When the neutral Al self-interstitial in Ga4Al3As7 (space group Imm2, #44) (28-atom cell, from the pure elements) is calculated with HSE06 hybrid DFT (remark: doubtful: it includes the strain energy of another functional's geometry), the defect formation energy is 3.81 eV.
We ran HSE06 hybrid DFT on the (11-20) surface of V4InC2As (space group P-6m2) (7.6 Å film) and found that its DOS near E_F (about ±0.2 eV) is 0.444 states/eV per atom.